Calculations on MgPdO3 in R-3 with PBEsol+DMFT yield a calculated band-gap energy of 2.52 eV.

Calculations on a Zn-on-Au substitution in Au4 Ca1 Pd2 in I4/mmm (1 out of 16) with PBEsol yield an average DOS within approximately ±0.4 eV of the Fermi level of 0.353 states/eV per atom.

Calculations on the (101) surface of Mg2TiAu3 in P4/mmm (9.1 Å film) with r2SCAN yield an average nearest-neighbor distance of 2.755 angstrom, a separation of the film's two opposite outermost atomic planes of 7.984 angstrom and a shortest interatomic distance of 2.731 angstrom.

Calculations on a neutral N interstitial in Ti6CN in P-31c (48-atom cell) with PBEsol yield an average DOS within approximately ±0.4 eV of the Fermi level of 0.917 states/eV per atom.

Calculations on Ni4 P2 Zr1(001) in P42/mnm (8.9 Å thick) with r2SCAN+rVV10 yield an average DOS within approximately ±0.2 eV of the Fermi level of 0.727 states/eV per atom.

With PBEsol, we obtain for Al2 Ge2 O8 Sr1(11-20) in P-3 (8.0 Å thick) a VBM depth below vacuum of 5.76 eV.

With PBEsol, we obtain for Al1 Ga3 Pd3 Sr2 Zn1 in Cm an average DOS within approximately ±0.4 eV of the Fermi level of 0.521 states/eV per atom and a mixing energy relative to Sr2Pd3ZnGa4 and Sr2Pd3ZnAl4 in the P-4m2 structure of -0.508 meV/atom.

With HSE06, we obtain for Al2 As7 Ga2 In3 in I-4m2 a calculated largest eigenvalue gap in the neighborhood of the Fermi level of 1.164 eV and a calculated energy gap between occupied and unoccupied states of 1.164 eV.

With vdW-DF2, we obtain for Ge1 Nb3 Si2 Ti3 in P-62m a V/N of 17.0 Å³ per atom.

With r2SCAN+D3(BJ), we obtain for a Ga-on-Sn substitution (next to 6 S) in Nb1 S5 Se1 Sn2 in P1 (1 out of 8) an average DOS within approximately ±0.4 eV of the Fermi level of 0.231 states/eV per atom.

Calculations on the (100) surface of Li2O in P42/mnm (10.7 Å film) with HSE06 yield a calculated minimum vertical band gap of 3.295 eV.

With PBEsol+DMFT, we obtain for La1 O3 V1 in Pnma (remark: not the ground state) a calculated band-gap energy of 0.28 eV. In experiments on it, the optical gap is 1.0 eV (perovskite, approximate value).

With PBEsol, we obtain for a (11-20) film of Fr1 Lu1 S2 (about 8 Å thick, orientation given in the ordered crystal's axes, with rubidium in place of the outermost francium) a conduction band minimum below the vacuum level of 2.13 eV.

Calculations on a (100) film of Au3 In2 Pd2 (approximately 9 Å thick, indexed in the unit cell of the ordered structure) with PBEsol (remark: doubtful) yield an average DOS within approximately ±0.2 eV of the Fermi level of 0.421 states/eV per atom.

With PBEsol, we obtain for the (100) surface of In2GaAlTe4 in I-42m (12.4 Å film) (remark: doubtful: the gap is so narrow that the bands may be crossed or inverted) a calculated band-gap energy of 0.08 eV.

With HSE06, we obtain for ceria (CeO2) in Fm-3m a calculated band-gap energy of 3.62 eV. In the lab, CeO2 (Fm-3m) shows a band gap of 3.2 eV (cubic).

With r2SCAN+SOC, we obtain for the (100) surface of Ni6SnTe2 in I4mm (7.5 Å film) an average DOS within approximately ±0.2 eV of the Fermi level of 0.783 states/eV per atom.

With MACE-MPA-0 (machine-learned potential), we obtain for Pd3PtNi6 in Pm a GH of 64.31 GPa, a Young's modulus (Voigt–Reuss–Hill average) of 173.2 GPa, a frequency of the highest optical mode at Γ in the computed cell of 242.8 cm⁻¹, a mixing energy relative to Pt2Ni3 and Pd2Ni3 in the Pm structure of 5.831 meV/atom, a Hill-averaged Poisson ratio of 0.347 and a polycrystalline P-wave velocity of 4.955 km/s.

With r2SCAN+D3(BJ), we obtain for an In-on-Re substitution in Nb2 Re1 Se8 W1 in Pmm2 (1 out of 4) (remark: doubtful) an average DOS within approximately ±0.4 eV of the Fermi level of 0.270 states/eV per atom, an electron spin polarization in an energy window around EF of -37.50 %, a total magnetic moment per cell of 7.126 Bohr magnetons and a maximum local spin moment of 0.559 Bohr magnetons.

Calculations on a N-on-C substitution in C2 Hf4 Sb1 Te1 in P-6m2 (1 out of 8) with rVV10 yield a substitution energy E_sub of -0.95 eV.

Calculations on a Sc-on-Ca substitution in alpha-PbO2-type CaCl2 (1 out of 8) with PBEsol yield a total magnetic moment per cell of 1 Bohr magnetons and a maximum local spin moment of 0.653 Bohr magnetons.

Calculations on Al1 Ta5 W4(101) in P4/mmm (9.6 Å thick) with r2SCAN+SOC (remark: doubtful: it includes the strain energy of another functional's geometry) yield a specific surface energy of 3.42 J m-2.

With r2SCAN, we obtain for Mg1 S1 Se1 Te2 Zn3 in C2 a V/N of 25.6 Å³ per atom.

With SevenNet-0 (machine-learned potential), we obtain for Cd2 S3 Se1 Zn2 in R3m a GH of 19.12 GPa, a Young's modulus (Voigt–Reuss–Hill average) of 51.63 GPa, a C11 of 87.45 GPa, a C12 of 43.76 GPa, a C13 of 38.68 GPa and a C33 of 100.3 GPa.

With PBEsol+SOC, we obtain for Ge2 Rh2 Tb1(100) in I4/mmm (8.2 Å thick) a calculated band-gap energy of 0.00 eV.

Calculations on Ag2 Cu1 Mg4 in R-3m with r2SCAN yield an average DOS within approximately ±0.4 eV of the Fermi level of 0.311 states/eV per atom.

Calculations on a Cu-on-Ni substitution in L21 Rh2NiSn (1 out of 8) with PBEsol yield an average DOS within approximately ±0.4 eV of the Fermi level of 1.138 states/eV per atom, an electron spin polarization in an energy window around EF of -41.28 %, a total magnetic moment per cell of 6.923 Bohr magnetons and a maximum local spin moment of 0.608 Bohr magnetons.

Calculations on Mo4 Nb3 Ta4 V1 W4 in Amm2 with TM (remark: doubtful: it includes the strain energy of another functional's geometry) yield a formation energy from the elements of -0.10 eV per atom.

Calculations on Cu2 Fe1 Pt1 in I-4m2 with r2SCAN+rVV10 (remark: doubtful: it includes the strain energy of another functional's geometry) yield a formation energy from the elements of -0.12 eV per atom.

With PET-MAD-S 1.6 (machine-learned potential), we obtain for Ba1 S4 Ti1(001) in C2/c (5.6 Å thick) a specific surface energy of 0.24 J m-2.

Calculations on a neutral Al-on-Y antisite defect (site 2 of 2) in Al1 N6 Sc3 Y2 in Pm (24-atom simulation cell) with r2SCAN yield an average nearest-neighbor outward relaxation at the defect site of -0.098 angstrom and a largest displacement of a host atom of 0.584 angstrom.

With HSE06, we obtain for I substituting for Br in Ag3Br2Cl2 in P-1 (1 in 10) a substitution energy E_sub of 0.15 eV.